- orthorhombic Pd₂Te (Pnma, No. 62), (210)-oriented surface: r²SCAN surface energy 0.49 J/m²
- BeP2 (I41/amd): r²SCAN+rVV10 volume 15.6 Å³ per atom
- orthorhombic GeB₂Se₅ (C222₁, No. 20): r²SCAN+rVV10 theoretical band gap 1.50 eV
- VSe2 (Pa-3): r²SCAN+D4 density 5.75 g/cm³, energy above competing phases 33 meV/atom
- NbVF6 (P-1): r²SCANh band gap by r2SCANh 1.36 eV, excess of the least direct gap over the band gap by r2SCANh 0.06 eV
- tetragonal CuHfF₂ (I4̄, No. 82): r²SCAN (remark: the magnetic order is undecided) largest atomic moment 0.16 μB, magnetisation 0.01 T, size of the spin polarisation at Fermi level 1 %, lead of parallel spins over the best other order -5 meV per magnetic atom
- monoclinic Nb₂O₅ (C2, No. 5): r²SCAN formation energy -2.54 eV per atom [observed: Nb2O5 (phase not stated): formation enthalpy = -455.2 kcal/mol (298 K, combustion calorimetry)]
- As2Te3 (P63cm): r²SCAN+rVV10 theoretical band gap 1.15 eV [observed: As2Te3 (amorphous): optical gap = 0.83 eV (298 K, Tauc gap)]
- orthorhombic Y₄B₃ (Pmm2, No. 25): r²SCAN (remark: the magnetic order is undecided) net magnetic moment 0.23 μB per atom
- HfTiSe3 (Pbcn): r²SCAN+rVV10 volume 22.0 Å³ per atom
- orthorhombic BaMg₃O₄ (Aem2, No. 39): r²SCAN formation energy -2.88 eV per atom
- orthorhombic V₂RuSi₆ (Fddd, No. 70): r²SCAN net magnetic moment 0.00 μB per atom
- Li2Fe3Si3 (P4/nmm): r²SCAN formation energy -0.12 eV per atom
- triclinic ScGeNbO₆ (P1̄, No. 2): r²SCAN formation energy -2.79 eV per atom
- triclinic BaCl₂F₇ (P1, No. 1), (11̄0)-oriented surface: r²SCAN surface energy 0.17 J/m²
- orthorhombic Cs₄Ag₂CuCdF₁₂ (Pmmm, No. 47): r²SCAN+U+rVV10 density 5.68 g/cm³
- orthorhombic BiCoMn₂O₆ (Pmc2₁, No. 26): r²SCAN+U+rVV10 (remark: the magnetic order is undecided) largest atomic moment 3.30 μB, magnetisation 0.00 T, size of the spin polarisation at Fermi level 0.00 %, lead of parallel spins over the best other order -16 meV per magnetic atom
- monoclinic Gd₂IrO₅ (P2₁/c, No. 14): r²SCAN+rVV10 volume 11.9 Å³ per atom
- monoclinic FeV₃S₄Cl₄ (Cc, No. 9): r²SCAN+D4 net magnetic moment 0.08 μB per atom
- triclinic RbIn₃Al₄Se₈ (P1, No. 1): r²SCAN+rVV10 density 4.44 g/cm³, energy above competing phases 37 meV/atom, cohesive energy 3.76 eV/atom
- monoclinic LaV₃O₆ (C2/m, No. 12): HSE06 theoretical least direct gap 2.52 eV, density 5.03 g/cm³
- tetragonal La₂Mo₂O₇ (I4₁/a, No. 88): r²SCAN+U lead of the best altermagnetic order over the best other -45.2 meV per magnetic atom
- orthorhombic BeAl₂GeO₆ (Pnma, No. 62), without spin polarization: HSE06 theoretical band gap 6.24 eV
- Pr6CoBr10 (P-1): r²SCAN+rVV10 density 4.92 g/cm³, energy above competing phases 0 meV/atom
- CoNiGe (P63/mmc), double counting: fixed, kelvin: 600: r²SCAN+DMFT at 600 K with a fixed double counting magnetic ions' share of the states at the poorer edge of the gap by DMFT, taken as 0 if there is no gap or a wide band sets it 0.00 %
- Zn4MoN4 (Pmn21): r²SCAN density 5.83 g/cm³, energy above competing phases 70 meV/atom, cohesive energy 3.66 eV/atom, states at Fermi level 0.05 per eV per atom
- monoclinic TlRuO₄ (P2₁/c, No. 14): HSE06 net magnetic moment 0.00 μB per atom
- tetragonal TiTcO₄ (P4̄2₁m, No. 113): r²SCAN+U largest altermagnetic splitting 0.32 eV, mean altermagnetic splitting 0.071 eV, lead of the best altermagnetic order over the best other -0.1 meV per magnetic atom
- trigonal Cu₂IBr (P3m1, No. 156): r²SCAN net magnetic moment 0.00 μB per atom
- Mn3IrAl (P212121), (201) surface: r²SCAN surface energy 2.01 J/m²
- tetragonal BaAl₂S₄ (I422, No. 97): HSE06 theoretical least direct gap 4.93 eV [observed: BaAl2S4 (cubic, Pa-3): band gap = 4.1 eV]
- CSb3 (P-3m1): r²SCAN+rVV10 volume 26.5 Å³ per atom